## ordered Ba0.5Ca0.5Ga [Cmcm]
DFT (r2SCAN) results
small-sphere absorption in water over the 400–700 nm range: 23 μm²/μm³
small-sphere absorption in water over the 700–1350 nm range: 8.0 μm²/μm³

## Sc3C2Br [P63/mmc]
DFT (r2SCAN) results
mean atomic volume: 15.8 Å3/atom

## Ca2Mg3Au9 [C222]
DFT (r2SCAN) results
small-sphere absorption in water over the 400–700 nm range: 23 μm²/μm³
small-sphere absorption in water over the 700–1350 nm range: 4.3 μm²/μm³

## BaBiZnF7 [P21/c]
r2SCAN+SOC results
hole-band spin splitting: 0.00 meV
linear-in-k valence-band spin-splitting parameter: 0.00 eV Å
SOC-induced conduction-band spin splitting: 0.00 meV
conduction-band spin-splitting coefficient α: 0.00 eV Å

## Sc2RhAu [P4/mmm]
DFT (r2SCAN) results
real part ε1 of the complex permittivity for 633 nm light: -4.1
optical dielectric constant (imaginary part, 633 nm): 7.4

## KAgY2Br8 [P2/m]
r2SCAN+rVV10 shifted to the HSE06 gap results
refractive index at 589 nm in a direction 39° from the a axis: 1.85
refractive index nb at 589 nm: 1.90
n(589 nm) at 42° from c: 1.96

## CaMg2Ru [Cmcm]
DFT (r2SCAN) results
hyperbolic bandwidth: 0.00 eV
avg. Im ε_inter for λ from 800 to 2500 nm: 35

## SnH3F9 [Cc]
r2SCAN+rVV10 results
principal EFG component Vzz at the Sn site: -18.2 ×10²¹ V/m²
η of the EFG at Sn: 0.79